First-principles data

formula, space group, theory, result, observed
Sc4GeS3, R-3m, r2SCAN meta-GGA, density 3.88 g/cm³; energy above competing phases 42 meV/atom; states at Fermi level 0.34 per eV per atom, -
AlGa3N4, Cm, HSE06 hybrid DFT, calculated band gap 3.71 eV, "Al0.25Ga0.75N (alloy, amorphous): optical gap 4.1 eV (film, from transmission cutoff near 300 nm, UV-visible transmission)"
Pd2W (015) surface, Immm, DFT (PBEsol), surface energy 2.66 J/m2, -
FeB2, Pnma, r2SCAN meta-GGA, lattice thermal conductivity in its best direction at 300 K by the Boltzmann equation in r2SCAN 57.00 W/(m K), -